{"formula": "Cs1 Gd1 Hg1 Se3", "sg": "Cmcm", "xc": "HSEsol", "Gd spin moment [Bohr magnetons]": 7.01}
{"formula": "K3GdF6", "sg": "P21/c", "xc": "HSE06", "Gd spin moment [Bohr magnetons]": 6.84}